Computed values

HSE06 + spin-orbit coupling run on AlxGa1−xAs (x = 0.125)/InxGa1−xP (x = 0.625) heterojunction on a (001) In0.625Ga0.375P substrate finished: conduction-band edge of In0.625Ga0.375P above that of Al0.125Ga0.875As = 0.003 eV, valence-band edge of Al0.125Ga0.875As above that of In0.625Ga0.375P = 0.425 eV, calculated energy gap of Al0.125Ga0.875As = 1.287 eV, calculated energy gap of In0.625Ga0.375P = 1.714 eV
HSE06 + spin-orbit coupling run on GaAs1−xSbx (x = 0.8125)/InAs1−xSbx (x = 0.0625) heterojunction on a (001) InAs substrate finished: conduction-band edge of InAs0.9375Sb0.0625 above that of GaAs0.1875Sb0.8125 = -0.648 eV, valence-band edge of GaAs0.1875Sb0.8125 above that of InAs0.9375Sb0.0625 = 0.438 eV, calculated energy gap of GaAs0.1875Sb0.8125 = 0.422 eV, calculated energy gap of InAs0.9375Sb0.0625 = 0.212 eV
HSE06 + spin-orbit coupling run on AlSb/In0.625Al0.375As0.75Sb0.25 heterojunction on a (001) AlSb substrate finished: conduction-band edge of In0.625Al0.375As0.75Sb0.25 above that of AlSb = -0.964 eV, valence-band edge of AlSb above that of In0.625Al0.375As0.75Sb0.25 = 0.004 eV, calculated energy gap of AlSb = 1.543 eV, calculated energy gap of In0.625Al0.375As0.75Sb0.25 = 0.584 eV
HSE06 + spin-orbit coupling run on AlxGa1−xSb (x = 0.875)/AlxGa1−xSb (x = 0.75) heterojunction on a (001) GaSb substrate finished: conduction-band edge of Al0.75Ga0.25Sb above that of Al0.875Ga0.125Sb = 0.013 eV, valence-band edge of Al0.875Ga0.125Sb above that of Al0.75Ga0.25Sb = -0.057 eV, calculated energy gap of Al0.875Ga0.125Sb = 1.394 eV, calculated energy gap of Al0.75Ga0.25Sb = 1.350 eV
HSE06 + spin-orbit coupling run on In0.6875Al0.3125P/GaAs on GaAs(001) finished: conduction-band edge of GaAs above that of In0.6875Al0.3125P = -0.296 eV, valence-band edge of In0.6875Al0.3125P above that of GaAs = -0.536 eV, calculated energy gap of In0.6875Al0.3125P = 2.137 eV, calculated energy gap of GaAs = 1.304 eV
HSE06 + spin-orbit coupling run on InxAl1−xAs (x = 0.75)/In0.6875Al0.3125As0.125P0.875 heterojunction on a (001) InP substrate finished: conduction-band edge of In0.6875Al0.3125As0.125P0.875 above that of In0.75Al0.25As = 0.479 eV, valence-band edge of In0.75Al0.25As above that of In0.6875Al0.3125As0.125P0.875 = 0.375 eV, calculated energy gap of In0.75Al0.25As = 0.878 eV, calculated energy gap of In0.6875Al0.3125As0.125P0.875 = 1.732 eV
HSE06 + spin-orbit coupling run on Zn0.25Mg0.75Se0.75Te0.25/CdS0.625Se0.3125Te0.0625 on GaSb(001) finished: conduction-band edge of CdS0.625Se0.3125Te0.0625 above that of Zn0.25Mg0.75Se0.75Te0.25 = -1.028 eV, valence-band edge of Zn0.25Mg0.75Se0.75Te0.25 above that of CdS0.625Se0.3125Te0.0625 = 0.018 eV, calculated energy gap of Zn0.25Mg0.75Se0.75Te0.25 = 2.520 eV, calculated energy gap of CdS0.625Se0.3125Te0.0625 = 1.509 eV
HSE06 + spin-orbit coupling run on In0.3125Ga0.6875As0.375P0.625/GaAs1−xPx (x = 0.1875) heterojunction on a (110) GaAs substrate finished: conduction-band edge of GaAs0.8125P0.1875 above that of In0.3125Ga0.6875As0.375P0.625 = 0.006 eV, valence-band edge of In0.3125Ga0.6875As0.375P0.625 above that of GaAs0.8125P0.1875 = -0.177 eV, calculated energy gap of In0.3125Ga0.6875As0.375P0.625 = 1.603 eV, calculated energy gap of GaAs0.8125P0.1875 = 1.433 eV